Computed values

crystal  system  theory  remark  result
bare Cu(111)  Ta atom (in Cl4Ta; bonded to 4 Cl, and to 4 Cu of the surface) of the adsorbed product of the step TaCl5 → TaCl4* + Cl*, coverage 1.14 per nm²  r2SCAN on r2SCAN+rVV10 geometries  the product may have lower forms  Bader atomic charge q(Ta) in the electronic ground state 1.94 e; Q_Bader of Ta (final state, incl. core-hole charge) 1.41 e; ΔN_Bader of the adsorbate (core-hole state minus ground state, overestimates charge transfer) 1.29
the gas-phase ion-pair formation e⁻ + SnMe3(SMe) → SnMe3⁺ + SMe⁻ + e⁻  -  CCSD(T)//ωB97X-D3(BJ)  not checked against measurements  reaction threshold energy from thermochemistry at 0 K 7.69 eV